the SiH₃ adlayer on the Si-terminated C54 TiSi₂(111) surface (1.36 nm² of surface per periodic cell) was studied in rev-vdW-DF2 (remark: not checked against measurements; the surface itself rearranges; at best metastable in rev-vdW-DF2), where its mean formation energy per adsorbate (8.8 per nm², against SiH4(g) and H2(g)) equals -0.30 eV. Within RPBE//rev-vdW-DF2, C adatom overlayer on Co/Si-terminated CoSi₂(110) (1.21 nm² of surface per periodic cell) (remark: not checked against measurements) is found to have a mean formation energy per adsorbate (0.8 per nm², against CH4(g) and H2(g)) of 2.46 eV and a mean formation energy per adsorbate (2.5 per nm², against CH4(g) and H2(g)) of 2.59 eV. Within r2SCAN+rVV10//rev-vdW-DF2, an adlayer of SiF on Ir(111) (1.03 nm² cell) (remark: the surface itself rearranges; at best metastable in rev-vdW-DF2; lies above a mixture of thinner and denser layers in rev-vdW-DF2) is found to have a mean formation energy per adsorbate (14.5 per nm², against HF(g), SiH4(g) and H2(g)) of -2.10 eV. Si-adsorbed δ-Ni₂Si(100) (Ni termination, axis order b < a < c) (1.05 nm² of surface per periodic cell) was studied in rev-vdW-DF2 (remark: not checked against measurements; the surface itself rearranges), where its mean formation energy per adsorbate (19.1 per nm², against SiH4(g) and H2(g)) equals -0.28 eV. the (100) facet of TiN, N/Ti-terminated, with adsorbed NH₂ (1.07 nm² of surface per periodic cell) was studied in RPBE//rev-vdW-DF2 (remark: not checked against measurements), where its mean formation energy per adsorbate (12.1 per nm², against NH3(g) and H2(g)) equals 0.32 eV. Within rev-vdW-DF2, N(CH₃)₂-covered Mo(321) (1.11 nm² of surface per periodic cell) is found to have a mean formation energy per adsorbate (6.3 per nm², against CH4(g), NH3(g) and H2(g)) of 1.01 eV. O adlayer on the Pt(111) surface (1.29 nm² of surface per periodic cell) was studied in RPBE//rev-vdW-DF2 (remark: the surface itself rearranges; at best metastable in rev-vdW-DF2), where its mean formation energy per adsorbate (11.7 per nm², against O2(g)) equals -0.20 eV. C₂H₅-covered Ru(10-11) (0.93 nm² of surface per periodic cell) was studied in rev-vdW-DF2, where its mean formation energy per adsorbate (7.6 per nm², against CH4(g) and H2(g)) equals 1.08 eV, its mean formation energy per adsorbate (8.6 per nm², against CH4(g) and H2(g)) equals 1.32 eV and its mean formation energy per adsorbate (9.7 per nm², against CH4(g) and H2(g)) equals 1.57 eV. an adlayer of Al(CH3) on Al/Ir-terminated IrAl(110) (1.02 nm² cell) was studied in rev-vdW-DF2 (remark: not checked against measurements; the surface itself rearranges; a forced packing, past saturation), where its mean formation energy per adsorbate (10.8 per nm², against Al(s), CH4(g) and H2(g)) equals -0.08 eV. the (CH₃)₃CN adsorbate layer on the N termination of ε-TaN(10-11) (1.96 nm² of surface per periodic cell) was studied in RPBE//rev-vdW-DF2 (remark: not checked against measurements; a forced packing, past saturation), where its mean formation energy per adsorbate (4.1 per nm², against CH4(g), NH3(g) and H2(g)) equals 3.75 eV. Within r2SCAN+rVV10//rev-vdW-DF2, an adlayer of MoCp on Si-terminated tetragonal MoSi2(112) (1.65 nm² of surface per periodic cell) (remark: not checked against measurements) is found to have a mean formation energy per adsorbate (0.6 per nm², against Mo(s), CH4(g) and H2(g)) of 3.87 eV, a mean formation energy per adsorbate (1.2 per nm², against Mo(s), CH4(g) and H2(g)) of 3.80 eV, a mean formation energy per adsorbate (1.8 per nm², against Mo(s), CH4(g) and H2(g)) of 3.87 eV, a mean formation energy per adsorbate (2.4 per nm², against Mo(s), CH4(g) and H2(g)) of 3.92 eV, a mean formation energy per adsorbate (3.0 per nm², against Mo(s), CH4(g) and H2(g)) of 4.15 eV and a mean formation energy per adsorbate (3.6 per nm², against Mo(s), CH4(g) and H2(g)) of 4.42 eV. the CH adsorbate layer on the mixed Ni–Si termination of NiSi(010) (axis convention b < a < c) (1.16 nm² of surface per periodic cell) was studied in optB88-vdW//rev-vdW-DF2 (remark: not checked against measurements; the surface itself rearranges), where its mean formation energy per adsorbate (8.7 per nm², against CH4(g) and H2(g)) equals 1.39 eV, its mean formation energy per adsorbate (10.4 per nm², against CH4(g) and H2(g)) equals 1.53 eV and its mean formation energy per adsorbate (13.9 per nm², against CH4(g) and H2(g)) equals 1.72 eV. an adlayer of atomic O on Cu(111) (0.9 nm² cell) was studied in rev-vdW-DF2 (remark: the surface itself rearranges; at best metastable in rev-vdW-DF2; may be far too high, as forms that rebuild the surface were set aside), where its mean formation energy per adsorbate (10.0 per nm², against O2(g)) equals -1.34 eV and its mean formation energy per adsorbate (13.3 per nm², against O2(g)) equals -0.55 eV. Within r2SCAN+rVV10//rev-vdW-DF2, an atomic Br adlayer on Mo/N-terminated β-Mo₂N(001) (1.08 nm² of surface per periodic cell) (remark: not checked against measurements; lies above a mixture of thinner and denser layers in rev-vdW-DF2) is found to have a mean formation energy per adsorbate (10.2 per nm², against Br2(g)) of -1.92 eV. Within rev-vdW-DF2, the Si-terminated PtSi(011) surface with adsorbed Pt atoms (lattice axes b < a < c) (1.58 nm² of surface per periodic cell) (remark: not checked against measurements) is found to have a mean formation energy per adsorbate (0.6 per nm², against Pt(s)) of 0.51 eV. the SiCl adlayer on the Si-terminated NbSi₂(10-12) surface (1.53 nm² of surface per periodic cell) was studied in optB88-vdW//rev-vdW-DF2 (remark: not checked against measurements), where its mean formation energy per adsorbate (0.7 per nm², against SiH4(g), HCl(g) and H2(g)) equals -1.55 eV, its mean formation energy per adsorbate (2.6 per nm², against SiH4(g), HCl(g) and H2(g)) equals -1.59 eV, its mean formation energy per adsorbate (3.9 per nm², against SiH4(g), HCl(g) and H2(g)) equals -1.58 eV, its mean formation energy per adsorbate (7.8 per nm², against SiH4(g), HCl(g) and H2(g)) equals -1.30 eV and its mean formation energy per adsorbate (8.5 per nm², against SiH4(g), HCl(g) and H2(g)) equals -1.22 eV. Within rev-vdW-DF2, an adlayer of RhCp on Si-terminated MnP-type RhSi(011) (axes b < a < c) (1.58 nm² of surface per periodic cell) (remark: not checked against measurements; the surface itself rearranges; a forced packing, past saturation) is found to have a mean formation energy per adsorbate (5.1 per nm², against Rh(s), CH4(g) and H2(g)) of 5.67 eV. OH-covered Rh(111) (1.01 nm² of surface per periodic cell) was studied in RPBE//rev-vdW-DF2 (remark: lies above a mixture of thinner and denser layers in rev-vdW-DF2), where its mean formation energy per adsorbate (6.0 per nm², against H2O(g) and H2(g)) equals 0.45 eV, its mean formation energy per adsorbate (9.9 per nm², against H2O(g) and H2(g)) equals 0.50 eV and its mean formation energy per adsorbate (14.9 per nm², against H2O(g) and H2(g)) equals 0.89 eV. Within rev-vdW-DF2, the Si-terminated (210) surface of TiSi (indexed with b < c < a) with a layer of adsorbed Br atoms (0.97 nm² of surface per periodic cell) (remark: not checked against measurements; at best metastable in rev-vdW-DF2; lies above a mixture of thinner and denser layers in rev-vdW-DF2) is found to have a mean formation energy per adsorbate (11.3 per nm², against Br2(g)) of -1.06 eV. Within RPBE//rev-vdW-DF2, an adlayer of atomic P on Ni(111) (0.85 nm² cell) (remark: not checked against measurements) is found to have a mean formation energy per adsorbate (1.2 per nm², against PH3(g) and H2(g)) of -1.16 eV, a mean formation energy per adsorbate (4.7 per nm², against PH3(g) and H2(g)) of -1.11 eV, a mean formation energy per adsorbate (7.1 per nm², against PH3(g) and H2(g)) of -1.00 eV, a mean formation energy per adsorbate (9.4 per nm², against PH3(g) and H2(g)) of -0.86 eV, a mean formation energy per adsorbate (11.8 per nm², against PH3(g) and H2(g)) of -0.74 eV and a mean formation energy per adsorbate (14.2 per nm², against PH3(g) and H2(g)) of -0.60 eV. the Si-terminated (210) surface of HfSi (indexed with b < c < a) with a layer of adsorbed O atoms (1.07 nm² of surface per periodic cell) was studied in rev-vdW-DF2 (remark: not checked against measurements), where its mean formation energy per adsorbate (13.1 per nm², against O2(g)) equals -3.98 eV and its mean formation energy per adsorbate (15.0 per nm², against O2(g)) equals -3.94 eV. an acac adlayer on Al/Ni-terminated NiAl(110) (0.94 nm² cell, acac: acetylacetonate) was studied in RPBE//rev-vdW-DF2 (remark: not checked against measurements; the surface itself rearranges; at best metastable in rev-vdW-DF2; may be far too high, as forms that rebuild the surface were set aside), where its mean formation energy per adsorbate (5.3 per nm², against CH4(g), H2O(g) and H2(g)) equals 7.79 eV. Within optB88-vdW//rev-vdW-DF2, the NH adlayer on the Al-terminated Al₃Ta(110) surface (1.4 nm² of surface per periodic cell) (remark: not checked against measurements; the surface itself rearranges; lies above a mixture of thinner and denser layers in rev-vdW-DF2) is found to have a mean formation energy per adsorbate (8.6 per nm², against NH3(g) and H2(g)) of -0.80 eV. Within optB88-vdW//rev-vdW-DF2, NH-covered Ru/Si-terminated RuSi(110) in the CsCl structure (0.97 nm² of surface per periodic cell) (remark: not checked against measurements; the surface itself rearranges; lies above a mixture of thinner and denser layers in rev-vdW-DF2) is found to have a mean formation energy per adsorbate (9.3 per nm², against NH3(g) and H2(g)) of -0.09 eV and a mean formation energy per adsorbate (13.4 per nm², against NH3(g) and H2(g)) of 0.05 eV.